Computed values

Q: What does WC give for monoclinic magnesium sesquicarbide [#12]?
A: The frequency of the lowest Γ-point optical mode (negative values denote imaginary frequencies) is 226.3 cm-1.

Q: What does PET-OMAD-S (machine-learned potential) give for LiAgIn2Te4 [I-4]?
A: The frequency of the lowest Γ-point optical mode (negative values denote imaginary frequencies) is 37.65 cm-1.

Task: estimate the DFT (PBEsol) result for rhombohedral Mg2Pb3S5 [#166] (-2% uniaxial deformation along [1-100]).
Answer: frequency of the lowest Γ-point optical mode (negative values denote imaginary frequencies) 39.01 cm-1

Q: What does vdW-DF3-opt1 give for rhombohedral tantalum monoxide [#166] (pressurized to 16 GPa)?
A: The frequency of the lowest Γ-point optical mode (negative values denote imaginary frequencies) is 242.8 cm-1.

Task: estimate the DFT (PBEsol) result for monoclinic ordered AgAlSe1.5Te0.5 [#5] (-3% equibiaxial strain in (001)).
Answer: frequency of the lowest Γ-point optical mode (negative values denote imaginary frequencies) 10.38 cm-1

Q: What does r2SCAN meta-GGA give for tetragonal ordered BeSn0.5Si0.5As2 [#82] (-0.8% equibiaxial strain in (110))?
A: The frequency of the lowest Γ-point optical mode (negative values denote imaginary frequencies) is 99.84 cm-1.

Task: estimate the HSEsol result for LaScPt2Zn [I-4m2] (+3% biaxial strain in the (001) plane, other dimensions held).
Answer: frequency of the lowest Γ-point optical mode (negative values denote imaginary frequencies) 62.63 cm-1

Q: What does BEEF-vdW give for trigonal Ge2Y2S5 [#164]?
A: The frequency of the lowest Γ-point optical mode (negative values denote imaginary frequencies) is -99.16 cm-1.

Task: estimate the DFT (PBEsol) result for FeNbO4 [Pnc2] (remark: not the ground state).
Answer: frequency of the lowest Γ-point optical mode (negative values denote imaginary frequencies) 119.8 cm-1

Task: estimate the Stillinger-Weber (force field) result for rhombohedral ordered Hg0.8Zn0.2S [#160].
Answer: frequency of the lowest Γ-point optical mode (negative values denote imaginary frequencies) 32.58 cm-1

Task: estimate the PET-OMat-S (machine-learned potential) result for Sr2Mg2HfScAu4 [C222] (on the lattice of Sr2Mg2HfScPt4).
Answer: frequency of the lowest Γ-point optical mode (negative values denote imaginary frequencies) 47.31 cm-1

Task: estimate the PET-OMat-S (machine-learned potential) result for tetragonal HfPdAgSi2 [#119].
Answer: frequency of the lowest Γ-point optical mode (negative values denote imaginary frequencies) 70.48 cm-1

Q: What does DFT (PBEsol) give for tetragonal Au5AgZn [#123]?
A: The frequency of the lowest Γ-point optical mode (negative values denote imaginary frequencies) is 57.39 cm-1, the phonon-induced electrical resistivity parallel to the basal plane at room temperature is 5.889 μΩ·cm, the c-axis electron-phonon resistivity at room temperature is 7.287 μΩ·cm, the λ is 0.302 and the electron MFP at room temperature is 20.81 nm.

Task: estimate the DFT (PBEsol) result for anti-Ruddlesden-Popper Ca4Sb2O [I4/mmm].
Answer: frequency of the lowest Γ-point optical mode (negative values denote imaginary frequencies) 75.32 cm-1

Task: estimate the r2SCAN meta-GGA result for rhombohedral ordered Cd0.75Zn0.25S0.25Te0.75 [#160] (-1.5% equibiaxial strain in (11-20)).
Answer: frequency of the lowest Γ-point optical mode (negative values denote imaginary frequencies) 23.72 cm-1

Task: estimate the r2SCAN meta-GGA result for cubic silver(I) arsenate [#218] (+2% equibiaxial strain in (001)).
Answer: frequency of the lowest Γ-point optical mode (negative values denote imaginary frequencies) -30.38 cm-1